formula & system & expt. & method & mass density [g/cm^3] & average distance from each atom to its closest neighbor [Å] & minimum first-shell distance around Cu [Å] & maximum distance from Cu to its first-shell neighbors [Å] & out-of-plane strain ε$_⊥$ for the (001) orientation [%] \\
\hline
fcc Cu & +0.8% (001) biaxial strain & unstrained Cu (Fm-3m): density = 8900 kg/m³ (300 K) & PBEsol & 9.302 & 2.514 & 2.514 & 2.539 & -1.250 \\